First-principles data

intermetallic MoIr2Co (space group I4/mmm, no. 139) | DFT-HSE06 | magnetic moment 0.55 μ_B/atom
Mn8CN (space group Fm-3m, no. 225) | DFT-PBEsol (remark: doubtful) | magnetic moment 0.16 μ_B/atom
NpSeO5 (space group P21/m, no. 11), 2D form, 1 layer | rVV10 | magnetic moment 0.14 μ_B/atom
B2 USb | MGGAC | magnetic moment 1.50 μ_B/atom
intermetallic Fe2Pd6Ag, thin (001)-oriented layer, about 8 Å thick (on the ordered crystal's own axes), with Ni for the outermost Fe | HSE12s | magnetic moment 0.46 μ_B/atom
Mn2FeGa (space group F-43m), (110) surface, 6.0 Å film | HISS | magnetic moment 2.66 μ_B/atom
SrCrMn2F8 (space group Cmmm), (010) surface, 11.1 Å film | r²SCAN+rVV10 (remark: not the ground state) | magnetic moment 1.17 μ_B/atom
intermetallic Co4PdNi (010) (space group Amm2, no. 38), 5.1 Å film | DFT-HSE06 (remark: doubtful: the run may have ended in a false, metastable or unconverged electronic or spin state) | magnetic moment 1.57 μ_B/atom
La2CrNiO6 (space group R-3) | DFT-PBEsol | magnetic moment 0.40 μ_B/atom
LaRuSbO6 (11-20) (space group P312, no. 149), 5.3 Å film | N12 | magnetic moment 0.22 μ_B/atom
intermetallic FePt8 (110) (space group I4/mmm, no. 139), 11.7 Å film | DFT-r2SCAN | magnetic moment 0.63 μ_B/atom
Rb2P2MnS6 (010) (space group P21/c, no. 14), 12.2 Å film | DFT-PBEsol | magnetic moment 0.45 μ_B/atom
Co5NiPt2 (space group Amm2) | DFT-PBEsol | magnetic moment 1.25 μ_B/atom
intermetallic Fe4PtPd2Ni3 (space group P4mm, no. 99) | DFT-r2SCAN | magnetic moment 1.53 μ_B/atom
barium cobalt nitride BaCo2N2, thin (101)-oriented layer, about 8 Å thick (on the ordered crystal's own axes), with Zn for the outermost Co | DFT-r2SCAN (remark: doubtful) | magnetic moment 0.00 μ_B/atom
BaV2CoO8 (space group P-3), (11-20) surface, 7.7 Å film | DFT-PBEsol | magnetic moment 0.19 μ_B/atom